Relaxed structures from a DFT study of the reaction Ti(NMe2)4 → Ti(NMe2)3* + NMe2* (dissociative adsorption) on bare Au(111)

They can include metastable forms and reference structures, such as a clean host or a free molecule. Learned potentials proposed many of the starting structures, and made any amorphous part.

A slab (Au64C8H24N4Ti), relaxed in r2SCAN+rVV10 with the first 32 atoms held:
101
Lattice="11.5975 0 0 -5.7987 10.0437 0 0 0 27.5" pbc="T T F"
Au 0 1.674 6
Au 2.899 1.674 6
Au 5.799 1.674 6
Au 8.698 1.674 6
Au -1.45 4.185 6
Au 1.45 4.185 6
Au 4.349 4.185 6
Au 7.248 4.185 6
Au -2.899 6.696 6
Au 0 6.696 6
Au 2.899 6.696 6
Au 5.799 6.696 6
Au -4.349 9.207 6
Au -1.45 9.207 6
Au 1.45 9.207 6
Au 4.349 9.207 6
Au 1.45 0.837 8.367
Au 4.349 0.837 8.367
Au 7.248 0.837 8.367
Au 10.148 0.837 8.367
Au 0 3.348 8.367
Au 2.899 3.348 8.367
Au 5.799 3.348 8.367
Au 8.698 3.348 8.367
Au -1.45 5.859 8.367
Au 1.45 5.859 8.367
Au 4.349 5.859 8.367
Au 7.248 5.859 8.367
Au -2.899 8.37 8.367
Au 0 8.37 8.367
Au 2.899 8.37 8.367
Au 5.799 8.37 8.367
Au 2.889 0.007 10.719
Au 5.792 0.008 10.719
Au 8.689 0.004 10.719
Au 11.584 0.001 10.715
Au 1.442 2.515 10.716
Au 4.342 2.517 10.721
Au 7.237 2.514 10.719
Au 10.135 2.517 10.721
Au -0.011 5.027 10.711
Au 2.894 5.029 10.716
Au 5.792 5.026 10.721
Au 8.693 5.023 10.727
Au -1.461 7.544 10.713
Au 1.447 7.542 10.715
Au 4.339 7.536 10.714
Au 7.234 7.535 10.715
Au -0.012 1.669 13.085
Au 2.893 1.68 13.11
Au 5.788 1.683 13.126
Au 8.682 1.678 13.113
Au -1.437 4.186 13.127
Au 1.443 4.204 13.093
Au 4.335 4.192 13.12
Au 7.232 4.189 13.11
Au -2.924 6.711 13.081
Au -0.014 6.714 13.08
Au 2.89 6.703 13.12
Au 5.774 6.704 13.118
Au -4.363 9.215 13.107
Au -1.459 9.225 13.115
Au 1.436 9.217 13.122
Au 4.326 9.204 13.117
H -2.818 6.566 15.281
H -0.168 1.47 15.381
H 2.074 2.556 15.484
H 7.882 4.23 15.453
H 0.703 5.791 15.611
H 0.839 7.44 16.233
H 2.224 6.328 16.328
C -2.472 6.437 16.343
C 1.129 6.395 16.429
C -0.264 1.738 16.461
C 1.857 2.832 16.536
C 8.273 4.226 16.497
H -1.604 7.085 16.472
N -2.166 5.068 16.62
H 10.263 1.827 16.667
H 8.497 3.187 16.747
H 2.37 3.772 16.746
N 0.439 2.953 16.757
H 0.132 0.882 17.028
H -3.303 6.815 16.961
H 7.446 4.57 17.137
H 2.297 2.041 17.161
Ti -0.517 4.459 17.478
N 0.657 5.919 17.71
C 1.173 6.655 18.835
H 0.9 7.719 18.776
H 2.27 6.604 18.879
N -1.054 3.891 19.215
H 0.194 2.22 19.396
H -2.43 5.471 19.351
H 0.773 6.245 19.763
C -2.078 4.618 19.935
C -0.577 2.747 19.958
H 10.205 2.04 20.174
H 8.652 3.978 20.157
H -0.15 3.05 20.925
H -1.699 4.997 20.895

A slab (Au64C8H24N4Ti), relaxed in r2SCAN+rVV10 with the first 32 atoms held:
101
Lattice="11.5975 0 0 -5.7987 10.0437 0 0 0 27.5" pbc="T T F"
Au 0 1.674 6
Au 2.899 1.674 6
Au 5.799 1.674 6
Au 8.698 1.674 6
Au -1.45 4.185 6
Au 1.45 4.185 6
Au 4.349 4.185 6
Au 7.248 4.185 6
Au -2.899 6.696 6
Au 0 6.696 6
Au 2.899 6.696 6
Au 5.799 6.696 6
Au -4.349 9.207 6
Au -1.45 9.207 6
Au 1.45 9.207 6
Au 4.349 9.207 6
Au 1.45 0.837 8.367
Au 4.349 0.837 8.367
Au 7.248 0.837 8.367
Au 10.148 0.837 8.367
Au 0 3.348 8.367
Au 2.899 3.348 8.367
Au 5.799 3.348 8.367
Au 8.698 3.348 8.367
Au -1.45 5.859 8.367
Au 1.45 5.859 8.367
Au 4.349 5.859 8.367
Au 7.248 5.859 8.367
Au -2.899 8.37 8.367
Au 0 8.37 8.367
Au 2.899 8.37 8.367
Au 5.799 8.37 8.367
Au 2.89 0.003 10.717
Au 5.788 0.007 10.718
Au 8.688 0.003 10.716
Au 1.447 2.52 10.711
Au 4.342 2.515 10.719
Au 7.235 2.515 10.718
Au 10.131 2.524 10.716
Au -0.012 5.029 10.721
Au 2.886 5.027 10.724
Au 5.79 5.028 10.719
Au 8.695 5.024 10.732
Au -1.461 7.543 10.715
Au 1.441 7.541 10.715
Au 4.339 7.536 10.716
Au 7.237 7.535 10.714
Au 5.788 10.041 10.706
Au -0.014 1.67 13.05
Au 2.89 1.676 13.109
Au 5.784 1.681 13.123
Au 8.681 1.677 13.104
Au -1.44 4.188 13.142
Au 1.426 4.187 13.114
Au 4.337 4.191 13.111
Au 7.231 4.192 13.106
Au -2.926 6.714 13.091
Au -0.016 6.713 13.095
Au 2.893 6.713 13.097
Au 5.781 6.707 13.117
Au -4.363 9.216 13.117
Au -1.463 9.219 13.12
Au 1.431 9.22 13.116
Au 4.333 9.216 13.115
H -2.617 6.252 15.385
H 2.458 6.281 15.392
H 0.196 2.081 15.473
H 3.455 4.011 15.525
H 8.028 3.988 15.496
H 10.803 0.786 16.158
C -2.064 5.997 16.316
H -1.165 6.62 16.324
H 0.974 0.777 16.371
C 0.083 1.423 16.352
H 8.911 2.717 16.363
C 8.662 3.779 16.381
N -1.743 4.594 16.37
C 1.971 6.048 16.364
H 1.061 6.654 16.41
H 2.65 2.778 16.511
C 2.883 3.843 16.458
N 1.682 4.642 16.485
H 2.662 6.392 17.149
Ti -0.037 4.061 17.172
H -2.71 6.302 17.154
H 8.034 3.983 17.264
H 3.559 4.098 17.29
N -0.056 2.211 17.554
H 10.523 0.767 18.699
C -0.192 1.422 18.752
H 0.683 0.776 18.906
N -0.101 4.862 18.898
H -2.189 4.687 19.039
H 1.967 5.121 19.116
H -0.297 2.074 19.619
C -1.338 5.035 19.627
C 1.044 5.286 19.671
H -1.51 6.091 19.885
H 0.983 6.354 19.929
H -1.326 4.47 20.571
H 1.111 4.729 20.617

A slab (Au64C8H24N4Ti), relaxed in r2SCAN+rVV10 with the first 32 atoms held:
101
Lattice="11.5975 0 0 -5.7987 10.0437 0 0 0 27.5" pbc="T T F"
Au 0 1.674 6
Au 2.899 1.674 6
Au 5.799 1.674 6
Au 8.698 1.674 6
Au -1.45 4.185 6
Au 1.45 4.185 6
Au 4.349 4.185 6
Au 7.248 4.185 6
Au -2.899 6.696 6
Au 0 6.696 6
Au 2.899 6.696 6
Au 5.799 6.696 6
Au -4.349 9.207 6
Au -1.45 9.207 6
Au 1.45 9.207 6
Au 4.349 9.207 6
Au 1.45 0.837 8.367
Au 4.349 0.837 8.367
Au 7.248 0.837 8.367
Au 10.148 0.837 8.367
Au 0 3.348 8.367
Au 2.899 3.348 8.367
Au 5.799 3.348 8.367
Au 8.698 3.348 8.367
Au -1.45 5.859 8.367
Au 1.45 5.859 8.367
Au 4.349 5.859 8.367
Au 7.248 5.859 8.367
Au -2.899 8.37 8.367
Au 0 8.37 8.367
Au 2.899 8.37 8.367
Au 5.799 8.37 8.367
Au 2.889 0.002 10.716
Au 5.793 0.009 10.718
Au 8.69 0.003 10.723
Au 11.585 -0.001 10.715
Au 1.441 2.51 10.717
Au 4.341 2.514 10.721
Au 7.238 2.513 10.722
Au 10.137 2.507 10.714
Au -0.017 5.03 10.714
Au 2.897 5.028 10.719
Au 5.793 5.025 10.721
Au 8.682 5.02 10.713
Au -1.459 7.544 10.711
Au 1.448 7.542 10.715
Au 4.339 7.537 10.721
Au 7.234 7.538 10.72
Au -0.019 1.665 13.109
Au 2.89 1.674 13.114
Au 5.788 1.679 13.128
Au 8.682 1.675 13.122
Au -1.469 4.174 13.093
Au 1.442 4.192 13.064
Au 4.346 4.185 13.119
Au 7.23 4.183 13.128
Au -2.925 6.696 13.072
Au -0.008 6.714 13.086
Au 2.89 6.709 13.124
Au 5.778 6.699 13.123
Au -4.364 9.216 13.117
Au -1.461 9.224 13.108
Au 1.435 9.217 13.122
Au 4.334 9.209 13.125
H 1.062 4.288 15.188
H -2.274 6.569 15.205
H 2.273 6.403 15.707
H 8.257 4.482 15.937
C 1.037 4.087 16.296
C -2.172 6.864 16.281
H -1.261 7.472 16.343
H 1.906 3.445 16.501
H 0.121 3.514 16.476
H -3.038 7.506 16.501
C 2.233 6.102 16.775
C 8.343 4.846 16.978
N 1.062 5.31 17.037
H 3.157 5.542 16.973
N -2.11 5.707 17.124
H 7.406 5.377 17.203
H 2.228 7.011 17.379
H 8.426 3.98 17.636
Ti -0.489 5.586 18.147
H -1.786 8.455 18.475
H 0.891 2.805 18.709
H -0.322 9.307 18.991
N -0.237 7.204 19.123
C -0.971 8.444 19.198
N -0.646 4.088 19.318
H -0.498 1.989 19.445
C 0.134 2.888 19.489
H 1.352 6.174 20.037
H 1.567 7.927 19.953
C 0.825 7.13 20.107
H -2.204 5.181 20.214
H -1.403 8.595 20.199
H 9.232 3.426 20.352
C -1.641 4.253 20.359
H 0.647 2.876 20.463
H 0.441 7.228 21.134
H -1.187 4.288 21.36

A slab (Au64C8H24N4Ti), relaxed in r2SCAN+rVV10 with the first 32 atoms held:
101
Lattice="11.5975 0 0 -5.7987 10.0437 0 0 0 27.5" pbc="T T F"
Au 0 1.674 6
Au 2.899 1.674 6
Au 5.799 1.674 6
Au 8.698 1.674 6
Au -1.45 4.185 6
Au 1.45 4.185 6
Au 4.349 4.185 6
Au 7.248 4.185 6
Au -2.899 6.696 6
Au 0 6.696 6
Au 2.899 6.696 6
Au 5.799 6.696 6
Au -4.349 9.207 6
Au -1.45 9.207 6
Au 1.45 9.207 6
Au 4.349 9.207 6
Au 1.45 0.837 8.367
Au 4.349 0.837 8.367
Au 7.248 0.837 8.367
Au 10.148 0.837 8.367
Au 0 3.348 8.367
Au 2.899 3.348 8.367
Au 5.799 3.348 8.367
Au 8.698 3.348 8.367
Au -1.45 5.859 8.367
Au 1.45 5.859 8.367
Au 4.349 5.859 8.367
Au 7.248 5.859 8.367
Au -2.899 8.37 8.367
Au 0 8.37 8.367
Au 2.899 8.37 8.367
Au 5.799 8.37 8.367
Au -0.012 0.037 10.744
Au 2.89 0.006 10.698
Au 5.784 0.011 10.699
Au 8.689 0.031 10.747
Au 1.411 2.514 10.743
Au 4.34 2.536 10.692
Au 7.263 2.506 10.747
Au -0.025 5.018 10.716
Au 2.892 5.028 10.703
Au 5.787 5.03 10.701
Au 8.698 5.013 10.716
Au -1.454 7.541 10.704
Au 1.45 7.528 10.698
Au 4.337 7.54 10.699
Au 7.224 7.534 10.695
Au 10.131 2.497 10.824
Au 1.403 9.191 13.048
Au 2.91 1.677 13.053
Au 5.75 1.68 13.073
Au 1.459 4.242 13.071
Au 4.331 4.204 13.119
Au 7.2 4.228 13.073
Au -2.915 6.726 13.057
Au -0.015 6.715 13.099
Au 2.894 6.713 13.122
Au 5.78 6.707 13.121
Au -4.34 9.199 13.063
Au -1.465 9.213 13.121
Au 4.343 9.182 13.069
Au -0.006 1.697 13.239
Au -1.459 4.218 13.152
Au 8.653 1.699 13.252
H 1.667 9.723 15.535
H -4.57 9.855 15.524
H 1.537 3.356 15.594
H -2.482 6.294 15.587
N 8.469 1.525 15.699
N 0.26 1.671 15.731
H 6.368 1.724 15.723
H 2.363 1.81 15.659
H 8.021 4.928 15.672
H -0.024 5.875 15.669
H 3.408 9.58 15.697
H 7.233 3.242 15.848
H 5.323 9.732 15.92
C 8.345 0.111 16.037
C 0.424 0.272 16.116
C 1.502 2.368 16.055
Ti -1.481 2.572 16.12
N -1.552 4.483 16.107
C -2.699 5.369 16.143
C 7.257 2.2 16.163
C -0.356 5.218 16.489
H 0.465 4.55 16.742
H 1.624 2.458 17.146
H 2.412 10.021 17.118
H 0.696 0.187 17.176
H -2.947 5.651 17.177
H 7.18 2.146 17.258
H -0.558 5.846 17.366
H 10.231 0.296 18.011
N 10.07 2.405 18.043
H -1.772 4.428 18.567
C 10.146 1.122 18.714
C -1.685 3.45 19.031
H 9.251 0.946 19.33
H -0.584 1.078 19.389
H 9.014 3.281 19.643
H -0.83 3.473 19.725

A slab (Au64C8H24N4Ti), relaxed in r2SCAN+rVV10 with the first 32 atoms held:
101
Lattice="11.5975 0 0 -5.7987 10.0437 0 0 0 27.5" pbc="T T F"
Au 0 1.674 6
Au 2.899 1.674 6
Au 5.799 1.674 6
Au 8.698 1.674 6
Au -1.45 4.185 6
Au 1.45 4.185 6
Au 4.349 4.185 6
Au 7.248 4.185 6
Au -2.899 6.696 6
Au 0 6.696 6
Au 2.899 6.696 6
Au 5.799 6.696 6
Au -4.349 9.207 6
Au -1.45 9.207 6
Au 1.45 9.207 6
Au 4.349 9.207 6
Au 1.45 0.837 8.367
Au 4.349 0.837 8.367
Au 7.248 0.837 8.367
Au 10.148 0.837 8.367
Au 0 3.348 8.367
Au 2.899 3.348 8.367
Au 5.799 3.348 8.367
Au 8.698 3.348 8.367
Au -1.45 5.859 8.367
Au 1.45 5.859 8.367
Au 4.349 5.859 8.367
Au 7.248 5.859 8.367
Au -2.899 8.37 8.367
Au 0 8.37 8.367
Au 2.899 8.37 8.367
Au 5.799 8.37 8.367
Au 1.478 2.52 10.678
Au 4.354 2.516 10.704
Au 7.277 2.499 10.725
Au -2.871 4.992 10.724
Au 2.881 5.041 10.708
Au 5.76 5.046 10.665
Au -1.434 7.534 10.709
Au 1.445 7.536 10.719
Au 7.252 7.523 10.704
Au 4.324 7.551 10.71
Au -2.871 10.028 10.733
Au 0.008 10.029 10.726
Au 5.799 10.017 10.679
Au 8.687 0.037 10.82
Au -1.435 2.503 10.77
Au -0.028 5.02 10.81
Au 0.177 1.573 12.979
Au 7.133 4.243 12.955
Au -2.881 6.663 13.04
Au 2.988 1.627 13.142
Au 5.806 1.677 13.063
Au 1.553 4.136 13.104
Au 4.338 4.183 13.136
Au 2.926 6.69 13.119
Au 5.788 6.719 13.123
Au -4.288 9.148 13.116
Au 4.409 9.183 13.129
Au 8.718 1.622 13.231
Au -1.28 4.197 13.227
Au 0.026 6.711 13.216
Au -1.408 9.181 13.194
Au 1.471 9.169 13.186
N 9.483 2.994 14.91
H -0.408 1.777 15.24
H 7.747 4.19 15.155
H 2.028 6.093 15.549
H -3.628 8.121 15.62
H 5.99 0.931 15.726
H 7.729 1.157 15.656
C 8.553 3.74 15.748
Ti -0.086 8.088 15.66
C -1.136 2.376 15.798
H -2.47 6.806 15.841
H 3.426 9.38 15.982
H 2.886 0.401 16.055
H 1.16 4.669 16.091
N 1.338 9.25 16.142
C 6.929 0.638 16.202
H -2.523 4.551 16.275
C -2.815 7.756 16.266
N -1.736 8.726 16.339
H -0.583 3.137 16.366
C 1.443 5.692 16.382
H 9.961 1.714 16.521
H 8.094 3.092 16.507
N 0.271 6.502 16.648
H 2.828 7.826 16.569
C 2.662 8.9 16.611
C -2.226 10.008 16.797
H 4.387 0.665 16.964
H 6.927 0.987 17.245
H 2.092 5.631 17.267
H -3.23 7.556 17.264
H 2.808 9.239 17.646
H -0.741 4.987 17.716
H -2.779 9.89 17.738
C -0.425 6.033 17.828
H -1.302 6.642 18.036
H 0.236 6.079 18.704

A slab (Au64C8H24N4Ti), relaxed in r2SCAN+rVV10 with the first 32 atoms held:
101
Lattice="11.5975 0 0 -5.7987 10.0437 0 0 0 27.5" pbc="T T F"
Au 0 1.674 6
Au 2.899 1.674 6
Au 5.799 1.674 6
Au 8.698 1.674 6
Au -1.45 4.185 6
Au 1.45 4.185 6
Au 4.349 4.185 6
Au 7.248 4.185 6
Au -2.899 6.696 6
Au 0 6.696 6
Au 2.899 6.696 6
Au 5.799 6.696 6
Au -4.349 9.207 6
Au -1.45 9.207 6
Au 1.45 9.207 6
Au 4.349 9.207 6
Au 1.45 0.837 8.367
Au 4.349 0.837 8.367
Au 7.248 0.837 8.367
Au 10.148 0.837 8.367
Au 0 3.348 8.367
Au 2.899 3.348 8.367
Au 5.799 3.348 8.367
Au 8.698 3.348 8.367
Au -1.45 5.859 8.367
Au 1.45 5.859 8.367
Au 4.349 5.859 8.367
Au 7.248 5.859 8.367
Au -2.899 8.37 8.367
Au 0 8.37 8.367
Au 2.899 8.37 8.367
Au 5.799 8.37 8.367
Au 4.342 2.516 10.701
Au 7.242 2.518 10.693
Au -2.905 5.033 10.722
Au -0.001 5.028 10.714
Au 2.895 5.016 10.703
Au 5.788 5.032 10.714
Au -4.343 7.528 10.725
Au -1.457 7.524 10.705
Au 1.431 7.527 10.722
Au 4.36 7.545 10.7
Au -2.908 10.039 10.715
Au -0.002 10.042 10.716
Au 2.895 10.036 10.715
Au -0.009 0.03 10.768
Au -1.44 2.511 10.763
Au 1.41 2.494 10.762
Au 2.936 1.668 13.068
Au 5.781 1.671 13.119
Au 8.615 1.678 13.062
Au -1.465 4.227 13.095
Au 1.463 4.205 13.082
Au 4.345 4.185 13.12
Au 7.219 4.189 13.085
Au 2.915 6.694 13.072
Au 5.806 6.687 13.127
Au -4.342 9.172 13.106
Au -1.433 9.189 13.092
Au 1.447 9.197 13.133
Au 4.323 9.166 13.111
Au -0.041 1.65 13.241
Au -2.888 6.72 13.202
Au -0.006 6.701 13.177
N -0.1 1.752 15.351
H 9.405 1.778 15.53
H 1.972 1.562 15.594
H 7.605 4.819 15.609
H 1.82 6.828 15.648
Ti -1.042 6.948 15.732
H -2.507 9.428 15.723
H 4.586 0.576 15.775
H -2.284 4.4 15.761
H 2.044 5.085 15.764
H 1.076 0.056 15.898
H 10.125 0.197 15.895
C 1.041 1.156 16.002
C 10.279 1.289 15.975
C 8.506 4.975 16.225
H 6.868 7.122 16.158
C 1.625 5.961 16.286
N -2.764 6.386 16.309
C -1.629 9.742 16.293
H 1.048 9.923 16.318
N -0.646 8.681 16.381
N 0.208 5.782 16.532
H 0.131 3.688 16.722
C -3.873 7.145 16.849
H 10.306 1.537 17.049
H -3.597 8.183 17.019
C 0.584 9.167 16.97
H 1.006 1.377 17.082
H 1.296 8.361 17.125
H 8.31 4.56 17.224
H 2.172 6.09 17.231
H 3.842 0.016 17.294
C -0.031 4.592 17.327
H -1.048 4.579 17.714
H 7.399 6.716 17.806
H 0.384 9.64 17.941
H 0.655 4.57 18.183

A slab (Au64C8H24N4Ti), relaxed in r2SCAN+rVV10 with the first 32 atoms held:
101
Lattice="11.5975 0 0 -5.7987 10.0437 0 0 0 27.5" pbc="T T F"
Au 0 1.674 6
Au 2.899 1.674 6
Au 5.799 1.674 6
Au 8.698 1.674 6
Au -1.45 4.185 6
Au 1.45 4.185 6
Au 4.349 4.185 6
Au 7.248 4.185 6
Au -2.899 6.696 6
Au 0 6.696 6
Au 2.899 6.696 6
Au 5.799 6.696 6
Au -4.349 9.207 6
Au -1.45 9.207 6
Au 1.45 9.207 6
Au 4.349 9.207 6
Au 1.45 0.837 8.367
Au 4.349 0.837 8.367
Au 7.248 0.837 8.367
Au 10.148 0.837 8.367
Au 0 3.348 8.367
Au 2.899 3.348 8.367
Au 5.799 3.348 8.367
Au 8.698 3.348 8.367
Au -1.45 5.859 8.367
Au 1.45 5.859 8.367
Au 4.349 5.859 8.367
Au 7.248 5.859 8.367
Au -2.899 8.37 8.367
Au 0 8.37 8.367
Au 2.899 8.37 8.367
Au 5.799 8.37 8.367
Au 2.877 0.002 10.698
Au 5.805 0.008 10.698
Au 8.696 0.004 10.708
Au 4.341 2.52 10.698
Au 7.251 2.523 10.697
Au -2.897 5.024 10.72
Au -0.019 5.023 10.722
Au 2.891 5.025 10.7
Au 5.793 5.033 10.711
Au -4.341 7.522 10.725
Au -1.459 7.521 10.721
Au 1.426 7.522 10.732
Au 4.349 7.534 10.696
Au 11.577 0.029 10.757
Au -1.434 2.528 10.805
Au 1.403 2.496 10.756
Au 1.458 4.203 13.047
Au -1.443 9.233 13.03
Au 2.928 1.681 13.063
Au 5.784 1.69 13.114
Au 8.617 1.675 13.083
Au 4.345 4.197 13.108
Au 7.219 4.2 13.077
Au 2.889 6.69 13.113
Au 5.791 6.697 13.124
Au 4.305 9.149 13.071
Au -4.347 9.183 13.083
Au 1.427 9.195 13.114
Au -1.487 4.243 13.222
Au -2.912 6.705 13.21
Au -0.021 6.703 13.19
Au -0.053 1.66 13.26
N -0.108 1.599 15.381
H 9.51 0.923 15.572
H 1.93 2.054 15.62
H 7.47 4.586 15.588
H 1.822 4.779 15.57
H -2.462 9.367 15.593
Ti -1.499 5.834 15.69
H -0.878 8.608 15.695
H 4.912 9.66 15.657
H 1.545 0.341 15.875
C 10.517 0.676 15.92
H 0.3 3.915 15.882
C 1.171 1.369 16.01
H 1.957 7.205 16.016
H 7.898 2.947 16.075
H -4.47 8.044 16.094
N -2.491 7.359 16.228
C -1.858 8.659 16.178
C 0.956 4.715 16.25
N 0.27 5.993 16.327
C 7.925 3.999 16.394
N -2.314 4.426 16.658
C 1.16 7.046 16.76
C -3.833 7.443 16.76
H 7.316 6.456 16.853
H 0.63 7.985 16.9
H 10.533 0.727 17.021
H 1.074 1.537 17.096
H 1.33 4.415 17.24
H -1.732 9.072 17.189
H 7.296 4.103 17.289
H 9.908 2.647 17.596
H 1.637 6.773 17.71
H -3.831 7.923 17.748
C -1.757 3.722 17.794
H -0.766 4.095 18.041
H 9.197 3.86 18.674

A slab (Au64C8H24N4Ti), relaxed in r2SCAN+rVV10 with the first 32 atoms held:
101
Lattice="11.5975 0 0 -5.7987 10.0437 0 0 0 27.5" pbc="T T F"
Au 0 1.674 6
Au 2.899 1.674 6
Au 5.799 1.674 6
Au 8.698 1.674 6
Au -1.45 4.185 6
Au 1.45 4.185 6
Au 4.349 4.185 6
Au 7.248 4.185 6
Au -2.899 6.696 6
Au 0 6.696 6
Au 2.899 6.696 6
Au 5.799 6.696 6
Au -4.349 9.207 6
Au -1.45 9.207 6
Au 1.45 9.207 6
Au 4.349 9.207 6
Au 1.45 0.837 8.367
Au 4.349 0.837 8.367
Au 7.248 0.837 8.367
Au 10.148 0.837 8.367
Au 0 3.348 8.367
Au 2.899 3.348 8.367
Au 5.799 3.348 8.367
Au 8.698 3.348 8.367
Au -1.45 5.859 8.367
Au 1.45 5.859 8.367
Au 4.349 5.859 8.367
Au 7.248 5.859 8.367
Au -2.899 8.37 8.367
Au 0 8.37 8.367
Au 2.899 8.37 8.367
Au 5.799 8.37 8.367
Au 1.411 2.496 10.725
Au 4.331 2.515 10.704
Au 7.209 2.521 10.677
Au -0.04 4.99 10.722
Au 2.928 5.044 10.663
Au 5.807 5.041 10.708
Au -1.478 7.533 10.708
Au 1.434 7.522 10.702
Au 7.241 7.538 10.717
Au 4.364 7.553 10.71
Au -2.92 10.029 10.725
Au -0.042 10.029 10.734
Au 2.89 10.019 10.679
Au 0.002 0.036 10.818
Au 10.124 2.505 10.772
Au -2.886 5.02 10.809
Au 8.509 1.578 12.977
Au 1.552 4.24 12.951
Au -0.035 6.659 13.036
Au 5.697 1.63 13.143
Au 2.88 1.675 13.072
Au 7.13 4.138 13.112
Au 4.346 4.184 13.134
Au 2.895 6.72 13.111
Au 5.758 6.696 13.117
Au 1.377 9.149 13.105
Au 4.281 9.19 13.128
Au -0.024 1.625 13.236
Au -1.642 4.204 13.233
Au -2.943 6.715 13.218
Au -4.384 9.171 13.195
Au -1.508 9.182 13.198
N -0.798 3 14.906
H 9.1 1.775 15.239
H 0.926 4.214 15.153
H 6.617 6.09 15.557
H 0.684 8.134 15.624
H 2.657 0.927 15.739
H 0.918 1.143 15.676
C 0.129 3.75 15.747
Ti -2.863 8.084 15.67
C 9.824 2.379 15.797
H -0.469 6.812 15.824
H 5.232 9.364 16.021
H 5.77 0.399 16.118
H 7.491 4.663 16.08
C 1.722 0.633 16.223
N -4.278 9.245 16.177
H -0.399 4.548 16.284
C -0.129 7.757 16.262
N -1.213 8.722 16.345
H 9.267 3.139 16.361
C 7.208 5.683 16.383
H 10.328 1.723 16.522
H 0.6 3.1 16.496
N -3.218 6.493 16.649
H 5.839 7.817 16.62
C 5.999 8.892 16.653
C -0.733 9.995 16.835
H 4.248 0.651 16.993
H 1.728 0.993 17.263
H 6.565 5.611 17.272
H 0.284 7.547 17.259
H -2.199 4.975 17.707
H 5.853 9.239 17.685
C -2.516 6.02 17.823
H -0.206 9.861 17.789
H -1.639 6.629 18.03
H -3.174 6.062 18.703
